Simulation summary

Formula & Symmetry & Method & E_form [eV/atom] \\
\hline
Pd3MoSe5 & R3 & PBEsol & -0.13 \\
In2PbF4 & I4/mmm & LDA & -2.14 \\